Calculated properties

## gaseous AlMe2(AsH3)⁻, singlet, in loosely held pieces, anion of: (arsine)dimethylaluminium
ωB97X-D3(BJ) results
net Hirshfeld charge on the Al atom: -0.07 e